Relaxed structures from a DFT study of Hf on Si's site near the interface of orthorhombic Hf0.5Zr0.5O2(100) on amorphous SiO2

They can include metastable forms and reference structures, such as a clean host or a free molecule. Learned potentials proposed many of the starting structures, and made any amorphous part.

A periodic cell (Hf26O174Si36Zr25, charge +3, net moment 1 μB), relaxed in r2SCAN:
261
Lattice="11.3069 0 0 0.0483 11.343 0 0 0 25.8547" pbc="T T T"
O 10.849 5.347 0.014
O 8.372 5.784 0.009
O 9.786 7.791 0.027
O 6.662 1.091 0.149
O 4.58 7.864 0.129
O 11.097 10.229 0.121
O 2.532 5.972 0.185
O 7.12 8.763 0.234
O 2.411 10.937 0.235
O 9.233 1.917 0.32
O 4.794 4.218 0.406
Zr 2.227 1.762 1.069
Zr 9.04 4.083 1.103
Zr 4.343 6 1.068
Hf 1.258 4.965 1.219
Hf 5.806 2.847 1.332
Zr 11.292 8.559 1.287
Hf 3.605 9.568 1.325
Zr 6.793 10.737 1.258
Hf 10.359 0.589 1.427
Hf 8.046 7.357 1.45
O 4.151 1.579 1.602
O 1.906 8.503 1.724
O 8.732 10.719 1.699
O 10.87 3.574 1.794
O 6.381 6.262 1.875
O 7.639 3.331 2.438
O 0.851 1.046 2.454
O 1.953 3.345 2.493
O 5.3 10.122 2.455
O 3.064 5.547 2.612
O 8.759 5.624 2.599
O 9.778 7.935 2.552
O 6.408 1.062 2.708
O 0.557 6.343 2.675
O 4.109 7.944 2.687
O 10.985 10.183 2.674
O 7.411 8.671 2.971
O 2.968 10.773 2.957
O 9.708 1.571 3.121
O 5.232 3.9 3.065
Zr 4.622 0.565 3.681
Zr 0.132 2.824 3.684
Zr 6.912 5.122 3.668
Zr 2.417 7.351 3.675
Zr 9.208 9.694 3.743
Hf 10.194 6.355 4.023
Hf 5.621 8.588 4.024
Hf 1.194 10.879 4.022
Hf 7.877 1.825 4.05
Hf 3.404 4.067 4.056
O 3.436 1.984 4.424
O 1.213 8.802 4.426
O 10.301 4.29 4.457
O 5.744 6.538 4.497
O 8.01 11.104 4.497
O 0.458 1.271 5.031
O 5.008 10.364 5.034
O 7.245 3.577 5.074
O 2.718 5.828 5.088
O 9.517 8.108 5.061
O 1.634 3.553 5.233
O 8.429 5.847 5.206
O 6.119 1.31 5.304
O 3.885 8.097 5.266
O 10.692 10.38 5.255
O 0.185 6.535 5.612
O 9.144 2.036 5.726
O 4.629 4.256 5.721
O 6.911 8.815 5.677
O 2.438 11.078 5.678
Zr 2.275 1.811 6.321
Zr 9.052 4.107 6.326
Zr 4.537 6.361 6.338
Zr 0.04 8.634 6.301
Zr 6.817 10.908 6.323
Hf 10.32 0.643 6.642
Hf 8.078 7.432 6.63
Hf 3.614 9.699 6.646
Hf 5.823 2.9 6.697
Hf 1.318 5.141 6.667
O 10.909 3.994 7.137
O 6.401 6.222 7.101
O 1.895 8.566 7.096
O 8.655 10.827 7.141
O 4.11 1.736 7.166
O 0.803 1.128 7.592
O 9.878 7.949 7.629
O 7.609 3.441 7.725
O 3.104 5.662 7.686
O 5.386 10.237 7.671
O 8.749 5.703 7.849
O 11.006 10.227 7.823
O 6.51 1.172 7.949
O 1.957 3.405 7.935
O 4.252 7.989 7.857
O 0.716 6.289 8.302
O 7.494 8.563 8.314
O 9.747 1.757 8.398
O 5.212 3.959 8.414
O 3.039 10.835 8.356
Zr 2.491 7.438 8.904
Zr 9.191 9.743 8.914
Zr 4.745 0.649 8.992
Zr 0.159 2.897 8.979
Zr 6.926 5.226 8.957
Hf 10.194 6.429 9.207
Hf 1.198 10.844 9.156
Hf 5.687 8.714 9.322
Hf 7.922 1.937 9.37
Hf 3.398 4.046 9.384
O 1.195 8.785 9.62
O 5.68 6.62 9.669
O 10.297 4.368 9.818
O 8.243 11.281 9.922
O 3.515 1.98 9.974
O 0.614 1.233 10.111
O 9.608 8.169 10.233
O 2.71 5.842 10.262
O 5.133 10.473 10.274
O 7.301 3.712 10.418
O 8.41 5.991 10.423
O 10.698 10.399 10.36
O 3.888 8.215 10.526
O 6.175 1.465 10.61
O 1.603 3.558 10.647
O 7.038 8.962 10.922
O 4.661 4.317 11.036
O 11.322 6.558 11.012
O 9.173 2.21 11.13
O 2.248 10.849 11.111
Zr 2.196 1.55 11.541
Zr 9.039 4.294 11.531
Zr 4.45 6.424 11.466
Zr 0.166 8.685 11.45
Hf 10.046 0.434 11.688
Zr 6.766 10.969 11.69
Hf 1.234 5.289 11.895
Hf 8.267 7.59 11.875
Hf 5.9 3.055 12.121
O 6.391 6.438 12.143
O 1.865 8.243 12.271
Hf 3.382 9.539 12.331
O 10.875 4.004 12.545
O 0.31 1.501 12.598
O 8.509 11.098 12.565
O 3.027 5.817 12.855
O 9.95 8.211 12.9
O 11.063 10.351 12.933
O 3.517 0.974 12.959
O 8.779 5.838 13.019
O 6.12 1.278 13.133
O 5.222 10.388 13.091
O 7.445 3.842 13.206
O 4.619 7.797 13.165
O 1.917 3.278 13.313
Si 0.303 2.876 13.433
O 7.309 8.337 13.533
O 4.557 3.451 13.57
Si 6.11 7.298 13.568
Si 4.842 0.495 13.798
O 0.824 5.884 13.805
Si 10.45 9.304 14.026
Si 7.779 5.18 14.151
O 2.767 9.887 14.191
Si 3.203 3.525 14.414
Si 2.308 6.14 14.358
O 6.462 6.066 14.6
O 0.413 8.739 14.831
O 11.028 2.578 14.854
O 9.348 9.656 15.143
O 2.913 4.896 15.204
O 2.62 7.456 15.21
Si 1.973 8.947 15.228
O 4.829 0.632 15.418
O 2.996 2.364 15.51
O 8.62 4.943 15.497
O 0.456 0.226 16.078
Si 11.168 1.71 16.21
O 9.634 7.305 16.318
Si 4.231 1.811 16.392
O 5.29 3.047 16.581
Si 9.468 5.732 16.644
Si 9.41 8.895 16.585
O 9.65 1.597 16.726
O 10.873 4.955 16.807
O 1.923 9.537 16.757
O 0.763 2.615 17.194
Si 0.676 10.444 17.258
O 8.007 9.099 17.371
O 10.623 9.561 17.448
O 7.689 3.058 17.623
O 3.74 1.395 17.889
Si 6.176 3.527 17.853
Si 0.064 3.88 17.915
Si 8.986 2.232 18.048
O 6.218 5.133 18.15
O 8.789 5.572 18.094
O 10.11 3.21 18.739
O 0.926 11.233 18.667
O 1.198 4.603 18.787
O 8.506 0.991 18.935
Si 7.427 8.891 18.861
Si 7.476 5.789 18.982
O 5.833 9.157 19.009
O 5.582 2.74 19.147
O 7.517 7.354 19.333
Si 4.224 1.884 19.371
O 1.706 7.168 19.542
O 8.222 9.868 19.878
Si 1.348 5.657 19.972
O 3.478 9.094 20.039
Si 8.72 0.008 20.177
Si 0.545 10.976 20.222
O 4.522 0.588 20.264
O 3.218 2.775 20.304
O 7.499 5.01 20.407
Si 5.046 8.928 20.398
Si 2.094 8.412 20.495
O 0.858 9.425 20.506
O 10.323 11.284 20.561
O 11.286 5.619 20.84
O 2.571 5.217 20.937
O 5.267 7.52 21.205
O 1.354 0.528 21.291
O 5.021 4.375 21.317
O 7.93 0.708 21.388
Si 3.476 3.965 21.384
O 5.621 9.99 21.489
Si 4.826 0.04 21.747
Si 6.572 4.605 21.662
O 2.279 8.006 22.057
O 7.228 3.24 22.226
Si 7.214 1.643 22.45
O 5.689 1.105 22.615
O 3.529 10.979 22.55
Si 2.008 0.24 22.732
Hf 11.157 5.171 22.705
Si 5.492 7.058 22.738
O 6.538 5.823 22.759
O 3.065 3.679 22.935
O 0.426 3.409 23.343
Si 2.528 7.08 23.317
O 4.056 6.615 23.408
O 1.415 5.969 23.457
O 9.734 6.193 23.585
O 2.197 1.487 23.744
O 6.005 8.255 23.732
O 1.117 10.631 23.684
O 8.077 1.452 23.817
Si 1.905 3.069 23.904
O 2.183 8.157 24.691
O 0.92 7.989 25.042
Si 9.749 6.338 25.166
Si 5.716 8.742 25.23
Si 1.002 11.039 25.238
Si 7.861 1.941 25.305
O 2.008 3.329 25.55
O 7.364 3.429 25.691
O 5.163 10.214 25.68
O 0.47 1.171 25.756

A periodic cell (Hf26O174Si36Zr25, charge +2), relaxed in r2SCAN:
261
Lattice="11.3069 0 0 0.0483 11.343 0 0 0 25.8547" pbc="T T T"
O 2.763 6.114 0.035
O 8.9 5.676 0.094
O 11.116 10.204 0.095
O 6.684 1.125 0.154
O 0.126 6.459 0.2
O 4.608 7.836 0.181
O 9.273 1.937 0.328
O 7.091 8.769 0.333
O 4.77 4.235 0.415
O 2.475 10.999 0.469
Zr 2.325 1.818 0.89
Zr 9.008 3.982 1.246
Hf 1.368 5.055 1.232
Zr 4.573 6.002 1.239
Zr 0.068 8.503 1.161
Hf 10.473 0.545 1.349
Hf 5.766 2.84 1.343
Hf 3.585 9.497 1.324
Zr 6.809 10.76 1.256
Hf 8.165 7.384 1.46
O 10.953 3.907 1.644
O 8.753 10.737 1.718
O 4.175 1.618 1.8
O 6.521 6.214 1.78
O 1.904 8.423 1.934
O 0.86 1.081 2.448
O 5.33 10.089 2.45
O 7.543 3.329 2.499
O 1.964 3.383 2.493
O 3.042 5.574 2.503
O 9.918 7.876 2.514
O 6.441 1.034 2.732
O 8.754 5.621 2.692
O 4.185 7.87 2.728
O 11.031 10.182 2.655
O 0.674 6.215 2.933
O 9.727 1.777 2.986
O 5.2 4.078 3.006
O 7.498 8.599 3.007
O 3.011 10.693 3.048
Zr 0.199 2.841 3.619
Zr 4.611 0.559 3.674
Zr 6.962 5.125 3.738
Zr 2.419 7.376 3.727
Zr 9.271 9.679 3.709
Hf 7.918 1.806 4.043
Hf 3.396 4.075 4.031
Hf 10.259 6.323 4.043
Hf 5.658 8.608 4.031
Hf 1.21 10.903 3.999
O 3.483 2.02 4.468
O 10.307 4.255 4.463
O 5.795 6.558 4.493
O 1.242 8.828 4.507
O 8.092 11.101 4.494
O 0.466 1.309 5.006
O 7.264 3.563 5.079
O 2.765 5.806 5.078
O 9.556 8.099 5.05
O 5.043 10.358 5.053
O 1.645 3.565 5.24
O 6.156 1.301 5.32
O 8.457 5.829 5.27
O 3.921 8.099 5.29
O 10.71 10.398 5.252
O 9.154 2.021 5.726
O 4.671 4.263 5.704
O 0.2 6.542 5.689
O 6.951 8.825 5.691
O 2.454 11.11 5.696
Zr 2.286 1.823 6.317
Zr 9.078 4.09 6.34
Zr 4.556 6.358 6.339
Zr 0.057 8.65 6.305
Zr 6.838 10.903 6.322
Hf 10.337 0.644 6.632
Hf 8.107 7.433 6.633
Hf 3.628 9.713 6.646
Hf 5.829 2.894 6.695
Hf 1.336 5.141 6.676
O 10.93 3.995 7.15
O 6.413 6.239 7.112
O 1.91 8.582 7.127
O 4.122 1.746 7.185
O 8.669 10.838 7.163
O 0.805 1.136 7.579
O 9.885 7.957 7.643
O 7.609 3.443 7.728
O 3.117 5.673 7.686
O 5.399 10.246 7.675
O 11.017 10.23 7.824
O 8.756 5.702 7.872
O 4.261 7.998 7.872
O 6.522 1.171 7.972
O 1.971 3.407 7.952
O 0.732 6.277 8.337
O 7.501 8.572 8.331
O 9.75 1.772 8.404
O 5.214 3.969 8.415
O 3.054 10.842 8.37
Zr 2.494 7.447 8.91
Zr 9.202 9.747 8.915
Zr 4.75 0.657 8.995
Zr 0.163 2.902 8.981
Zr 6.924 5.235 8.956
Hf 10.2 6.433 9.211
Hf 1.209 10.836 9.153
Hf 5.687 8.719 9.321
Hf 7.924 1.945 9.377
Hf 3.404 4.047 9.393
O 1.188 8.78 9.639
O 5.679 6.627 9.683
O 10.289 4.371 9.819
O 3.534 1.988 10.001
O 8.281 11.294 9.968
O 0.652 1.235 10.079
O 9.597 8.174 10.241
O 2.71 5.844 10.269
O 5.135 10.479 10.276
O 7.288 3.716 10.419
O 8.399 5.997 10.429
O 10.707 10.404 10.361
O 3.882 8.223 10.543
O 6.181 1.467 10.631
O 1.611 3.56 10.665
O 7.023 8.971 10.939
O 4.662 4.329 11.046
O 11.306 6.566 11.025
O 9.162 2.223 11.142
O 2.243 10.84 11.118
Zr 2.187 1.544 11.543
Zr 9.018 4.305 11.527
Zr 4.433 6.429 11.478
Zr 0.143 8.69 11.464
Hf 9.982 0.419 11.677
Zr 6.735 10.972 11.709
Hf 1.22 5.295 11.891
Hf 8.236 7.587 11.87
Hf 5.879 3.059 12.136
O 6.371 6.428 12.159
O 1.842 8.234 12.281
Hf 3.355 9.535 12.349
O 0.288 1.489 12.539
O 10.866 4.021 12.49
O 8.464 11.116 12.605
O 3.004 5.815 12.87
O 9.901 8.209 12.892
O 10.996 10.351 12.94
O 3.473 0.948 12.988
O 8.76 5.832 13.026
O 6.077 1.281 13.147
O 5.194 10.383 13.114
O 7.419 3.841 13.228
O 4.597 7.787 13.191
Si 0.226 2.859 13.379
O 1.842 3.252 13.366
O 7.283 8.329 13.542
O 4.489 3.431 13.558
Si 6.09 7.286 13.584
Si 4.808 0.492 13.818
O 0.792 5.873 13.804
Si 10.36 9.308 14.027
Si 7.772 5.178 14.169
O 2.705 9.872 14.196
Si 3.15 3.508 14.432
Si 2.27 6.133 14.367
O 6.449 6.058 14.618
O 10.722 2.53 14.686
O 0.321 8.723 14.822
O 9.217 9.649 15.11
O 2.879 4.89 15.215
O 2.542 7.456 15.228
Si 1.881 8.943 15.219
O 4.808 0.632 15.439
O 2.963 2.348 15.529
O 8.621 4.964 15.514
O 0.277 0.195 15.846
Si 10.959 1.664 16.035
Si 4.206 1.816 16.408
O 9.481 7.358 16.369
O 5.235 3.082 16.556
Si 9.221 8.951 16.588
O 9.491 1.491 16.657
Si 9.425 5.774 16.683
O 1.785 9.585 16.724
O 0.61 2.61 16.916
O 10.862 5.049 16.857
Si 0.509 10.51 17.119
O 7.815 9.186 17.388
O 10.453 9.651 17.388
O 7.645 3.091 17.528
Si 6.146 3.572 17.808
Si 11.32 3.809 17.808
O 3.754 1.403 17.916
Si 8.888 2.196 17.976
O 6.187 5.171 18.117
O 8.757 5.579 18.129
O 0.672 0.133 18.42
O 10.06 3.135 18.617
O 1.22 4.311 18.74
O 8.351 1.012 18.906
Si 7.21 8.941 18.885
Si 7.425 5.824 18.978
O 5.596 2.796 19.116
O 5.625 9.158 19.185
O 1.654 6.917 19.285
O 7.404 7.396 19.271
Si 4.294 1.878 19.386
O 0.761 9.375 19.749
Si 1.341 5.431 19.868
O 7.985 9.921 19.908
Si 0.434 10.94 19.929
Si 8.62 0.015 20.131
O 4.738 0.581 20.217
Si 1.783 8.243 20.222
O 3.271 8.843 20.216
O 3.305 2.694 20.4
O 7.491 5.085 20.411
O 10.224 11.129 20.376
Si 4.833 8.872 20.577
O 11.289 5.449 20.769
O 2.526 5.102 20.928
O 1.229 0.352 21.071
O 5.04 4.472 21.221
O 5.245 7.488 21.334
O 8.04 0.758 21.421
Si 3.539 3.949 21.423
Si 6.577 4.638 21.656
O 1.277 7.876 21.716
O 5.161 9.966 21.732
Si 4.739 0.186 21.789
O 7.207 3.253 22.179
Hf 0.273 6.405 22.424
O 3.34 0.414 22.513
Si 7.268 1.674 22.457
Si 1.751 0.612 22.57
O 5.787 1.074 22.64
O 6.542 5.787 22.822
Si 5.468 7.003 22.857
O 3.362 3.671 23.02
O 1.391 2.096 23.15
O 1.601 5.644 23.603
O 4.074 6.546 23.559
O 1.237 10.867 23.644
O 10.04 6.537 23.652
O 8.126 1.54 23.831
O 6.052 8.199 23.812
Si 2.453 2.895 24.127
O 1.95 8.12 24.213
Si 2.667 6.601 24.344
O 3.311 1.833 24.991
Si 10.01 6.625 25.227
Si 7.888 1.988 25.324
Si 5.728 8.739 25.28
Si 1.198 10.825 25.252
O 1.87 8.953 25.398
O 1.753 3.613 25.51
O 0.585 1.05 25.73
O 5.154 10.206 25.682
O 7.379 3.468 25.75
O 9.564 8.062 25.834

A periodic cell (Hf26O174Si36Zr25, charge +2), relaxed in r2SCAN:
261
Lattice="11.3069 0 0 0.0483 11.343 0 0 0 25.8547" pbc="T T T"
O 8.286 5.844 0.021
O 10.884 10.336 0.061
O 6.713 1.1 0.178
O 4.767 7.807 0.168
O 7.218 8.813 0.243
O 2.431 10.817 0.248
O 9.291 1.961 0.271
O 2.574 6.009 0.262
O 4.89 4.258 0.391
Zr 9.022 4.105 1.089
Zr 4.388 5.98 1.12
Zr 2.399 1.397 1.178
Hf 1.269 4.942 1.222
Zr 11.289 8.669 1.175
Hf 3.61 9.406 1.2
Hf 5.837 2.85 1.319
Zr 6.807 10.737 1.291
Hf 10.409 0.635 1.377
Hf 8.066 7.393 1.486
O 8.748 10.757 1.747
O 4.322 1.557 1.777
O 10.851 3.62 1.782
O 1.855 8.45 1.784
O 6.405 6.315 1.953
O 1.981 3.307 2.386
O 7.636 3.341 2.419
O 5.256 10.082 2.421
O 0.796 1.066 2.522
O 9.83 7.937 2.512
O 3.074 5.521 2.642
O 8.771 5.63 2.597
O 11.027 10.192 2.631
O 0.575 6.22 2.729
O 4.082 7.904 2.684
O 6.503 0.994 2.755
O 2.931 10.906 2.824
O 7.428 8.723 2.979
O 9.709 1.618 3.118
O 5.248 3.929 3.052
Zr 0.154 2.832 3.645
Zr 4.661 0.559 3.673
Zr 6.922 5.122 3.676
Zr 2.379 7.322 3.668
Zr 9.245 9.72 3.704
Hf 3.41 4.045 4.04
Hf 10.206 6.343 4.009
Hf 5.609 8.571 4.002
Hf 1.202 10.896 4.009
Hf 7.915 1.812 4.054
O 3.446 1.972 4.432
O 1.234 8.817 4.437
O 10.288 4.279 4.469
O 5.749 6.532 4.515
O 8.067 11.099 4.547
O 9.526 8.109 5.035
O 5.013 10.33 5.017
O 0.46 1.283 5.051
O 7.254 3.562 5.073
O 2.723 5.808 5.102
O 1.634 3.549 5.204
O 8.429 5.846 5.203
O 10.707 10.386 5.238
O 6.12 1.288 5.314
O 3.881 8.082 5.259
O 0.196 6.539 5.606
O 4.638 4.241 5.713
O 6.903 8.801 5.672
O 2.461 11.076 5.655
O 9.145 2.03 5.757
Zr 2.275 1.809 6.304
Zr 9.06 4.1 6.314
Zr 4.536 6.35 6.325
Zr 0.04 8.634 6.279
Zr 6.828 10.885 6.314
Hf 10.33 0.637 6.636
Hf 8.08 7.429 6.609
Hf 3.615 9.684 6.629
Hf 5.828 2.883 6.688
Hf 1.325 5.133 6.654
O 10.915 3.985 7.136
O 6.404 6.217 7.102
O 1.893 8.556 7.093
O 4.108 1.73 7.169
O 8.659 10.823 7.152
O 0.811 1.119 7.603
O 9.875 7.945 7.615
O 7.608 3.432 7.726
O 3.105 5.65 7.687
O 5.38 10.229 7.665
O 8.752 5.695 7.838
O 4.249 7.978 7.85
O 11.01 10.219 7.815
O 1.959 3.397 7.917
O 6.506 1.161 7.954
O 0.715 6.281 8.294
O 7.491 8.561 8.307
O 3.032 10.818 8.348
O 9.749 1.747 8.408
O 5.212 3.951 8.408
Zr 6.927 5.219 8.939
Zr 2.481 7.434 8.89
Zr 9.19 9.741 8.904
Zr 4.733 0.639 8.981
Zr 0.157 2.891 8.967
Hf 10.19 6.425 9.189
Hf 1.192 10.842 9.153
Hf 5.682 8.708 9.304
Hf 7.916 1.929 9.364
Hf 3.398 4.038 9.362
O 1.187 8.781 9.616
O 5.68 6.613 9.664
O 10.294 4.361 9.81
O 8.23 11.271 9.919
O 3.497 1.969 9.962
O 0.589 1.226 10.128
O 2.705 5.831 10.248
O 9.599 8.16 10.22
O 5.114 10.461 10.274
O 7.292 3.707 10.419
O 8.404 5.982 10.406
O 10.69 10.393 10.358
O 3.88 8.202 10.511
O 6.164 1.459 10.611
O 1.589 3.551 10.622
O 7.022 8.956 10.915
O 4.65 4.3 11.031
O 11.312 6.553 11
O 9.161 2.205 11.133
O 2.244 10.853 11.102
Zr 4.448 6.409 11.449
Zr 0.151 8.677 11.445
Zr 2.179 1.559 11.533
Zr 9.035 4.287 11.52
Hf 10.045 0.435 11.687
Zr 6.757 10.968 11.683
Hf 8.248 7.577 11.849
Hf 1.227 5.279 11.867
Hf 5.905 3.055 12.123
O 6.386 6.404 12.139
O 1.858 8.235 12.246
Hf 3.386 9.529 12.281
O 10.868 3.995 12.533
O 0.291 1.499 12.639
O 8.497 11.104 12.559
O 3.015 5.808 12.831
O 3.514 1.004 12.94
O 9.914 8.208 12.879
O 11.029 10.343 12.933
O 8.78 5.833 13.001
O 6.117 1.277 13.132
O 4.619 7.78 13.147
O 5.199 10.395 13.084
O 7.457 3.834 13.22
O 1.92 3.29 13.267
Si 0.306 2.892 13.444
O 7.294 8.323 13.514
O 4.56 3.455 13.575
Si 6.106 7.274 13.557
Si 4.825 0.507 13.786
O 0.809 5.875 13.778
Si 10.394 9.295 14.016
O 2.734 9.888 14.125
Si 7.803 5.18 14.155
Si 2.294 6.132 14.326
Si 3.19 3.528 14.39
O 6.476 6.056 14.601
O 0.369 8.718 14.793
O 11.116 2.69 14.912
Si 1.94 8.938 15.149
O 9.284 9.639 15.129
O 2.9 4.898 15.183
O 2.605 7.458 15.156
O 4.794 0.661 15.405
O 2.929 2.364 15.476
O 8.669 4.983 15.492
O 0.475 0.298 16.03
Si 11.188 1.778 16.25
Si 4.168 1.835 16.371
O 9.573 7.347 16.39
O 5.18 3.111 16.551
Si 9.326 8.941 16.609
O 9.644 1.602 16.68
Si 9.449 5.764 16.696
O 1.895 9.531 16.665
O 10.85 4.993 16.94
Si 0.667 10.459 17.158
O 0.697 2.66 17.332
O 7.618 3.073 17.431
O 7.929 9.183 17.417
O 10.581 9.633 17.388
Si 6.13 3.54 17.799
O 3.689 1.412 17.864
Si 8.863 2.212 17.951
Si 11.24 3.888 18.075
O 8.719 5.585 18.114
O 6.172 5.12 18.197
O 1.012 11.192 18.551
O 9.922 3.169 18.748
O 8.272 0.968 18.778
Si 7.259 8.945 18.887
Si 7.419 5.815 19.012
O 5.608 2.682 19.072
O 0.909 4.587 19.127
O 5.666 9.205 19.115
Si 4.244 1.854 19.337
O 7.389 7.393 19.273
O 3.267 8.63 19.941
O 8.013 9.928 19.93
Si 8.627 0.049 20.047
Si 0.491 10.947 20.053
O 4.578 0.526 20.167
O 10.249 11.255 20.203
O 1.131 6.957 20.338
O 3.303 2.713 20.363
Si 4.798 8.839 20.439
O 7.556 5.099 20.458
Si 1.235 5.356 20.493
O 0.76 9.426 20.459
Si 1.882 8.327 20.737
O 2.766 5.167 20.967
O 1.223 0.59 21.051
O 5.171 4.306 21.212
O 5.314 7.5 21.229
O 8.101 0.849 21.33
Si 3.646 3.909 21.423
O 0.29 4.735 21.648
O 4.985 9.923 21.65
Si 4.666 0.163 21.739
Si 6.655 4.628 21.706
O 7.306 3.268 22.288
O 2.327 8.457 22.297
Si 7.288 1.659 22.417
O 5.795 1.048 22.493
O 3.327 0.44 22.586
Si 1.734 0.682 22.557
O 6.479 5.803 22.831
Si 5.494 7.09 22.779
O 3.414 3.639 23.02
O 1.401 2.146 23.15
Hf 0.204 5.056 23.542
O 4.033 6.823 23.475
O 9.786 6.072 23.597
Si 2.588 7.542 23.583
O 1.079 10.986 23.576
O 1.366 6.528 23.66
O 6.14 8.261 23.733
O 8.091 1.4 23.812
Si 2.416 2.972 24.128
O 1.357 3.984 24.875
O 2.564 8.544 24.957
Si 9.633 6.388 25.141
O 1.163 8.959 25.078
Si 5.83 8.743 25.224
Si 1.013 10.837 25.178
Si 7.896 1.935 25.287
O 3.12 2.177 25.32
O 7.407 3.433 25.648
O 5.205 10.186 25.651
O 0.624 1.069 25.817
O 10.77 5.393 25.833
O 9.775 7.833 25.823
